According to DFT-PBEsol, LaAuCuGa2 (space group No. 129) has a computed VBM–CBM gap of 0.0 eV. According to DFT-HSE06, Zn substituting for Ag in Au5Ag (space group P-6m2) (1 in 4) has a DOS near E_F (about ±0.4 eV) of 0.256 states/eV per atom. At the r2SCAN+rVV10 level, neutral Mo_i in TaMo3Se6Te2 (space group No. 1) (24-atom host supercell) (remark: doubtful: the cells may differ in a second way, such as a distortion that only some of them made, so their differences needn't come from the stated change) shows a DOS near E_F (about ±0.4 eV) of 0.255 states/eV per atom. According to vdW-DF, Sn_Mo in MoO3-II (1 out of 8) has a computed E_gap (HOMO-LUMO) of 0.215 eV. At the DFT-r2SCAN level, the (001) surface of Rh8Co (space group I4/mmm) (7.5 Å film) (remark: not the ground state; doubtful) shows a work function Φ of 5.0 eV. According to N12, CaAu6Ge2 (space group No. 123) has a DOS near E_F (about ±0.4 eV) of 0.316 states/eV per atom. According to DFT-HSE06, Ge_In in SrIr2In2 (space group No. 139) (1 out of 10) has a DOS near E_F (about ±0.4 eV) of 0.400 states/eV per atom. At the r2SCAN+rVV10 level, the (10-10) surface of MnCuGa (space group No. 189) (d_slab = 14.1 Å) (remark: doubtful: it includes the strain energy of another functional's geometry) shows a surface energy σ of 1.6 J m-2. At the mBEEF level, Mg_P (site 2 of 5) in BeP2 (space group No. 15) (1 out of 32) (remark: doubtful: it includes the strain energy of another functional's geometry) shows a ΔE_sub of 2.7 eV. According to DFT-PBEsol, neutral V_Zr (14-fold site) in Zr6FeSi2 (space group No. 157) (27-atom host supercell) has a DOS near E_F (about ±0.4 eV) of 0.982 states/eV per atom. At the PET-MAD-S 1.6 (machine-learned potential) level, Ag3Cu7 (space group P4/mmm) shows a VRH shear modulus G of 29.20 GPa, a polycrystalline Young's modulus (Hill) of 80.87 GPa, a single-crystal elastic constant C11 of 145.9 GPa, a single-crystal elastic constant C12 of 90.56 GPa, a single-crystal elastic constant C13 of 115.2 GPa and a single-crystal elastic constant C33 of 120.9 GPa. At the MACE-MPA-0 (machine-learned potential) level, the (110) surface of CoPtSi (space group F-43m) (9.6 Å film) shows a surface energy σ of 1.8 J m-2. According to DFT (LDA), the (100) surface of CsCuF3 (space group No. 127) (d_slab = 12.9 Å) (remark: doubtful: it includes the strain energy of another functional's geometry) has a surface energy σ of 0.5 J m-2. According to r2SCAN+rVV10, Ni substituting for Mn (3-fold site) in Mn3ZnC2 (space group P63/mmc) (1 in 24) has a DOS near E_F (about ±0.4 eV) of 0.423 states/eV per atom, a DOS spin polarization near E_F of -26.72 %, a total magnetic moment per cell of 54.5 μ_B and a highest spin magnetic moment among all atomic sites of 2.707 μ_B. At the DFT-r2SCAN level, Fe2Ni3Cu (space group No. 123) shows a net magnetization of 1.2 μ_B/atom. At the DFT-r2SCAN level, FePt3Ni3 (space group Cm) shows a volume per atom of 13 Å^3/atom.